Calculations on an O atom (bonded to 1 In, 1 Ga and 2 Zn at 1.91 to 2.21 Å) in amorphous indium gallium zinc oxide with an atomic ratio of In:Ga:Zn = 4:2:3 (defect-free, melt-quenched sample 2) with r²SCAN with semicore states (remark: such values missed their lab check; a learned potential made the glass) yield a ¹⁷O QCC (C_Q) of 2.64 MHz.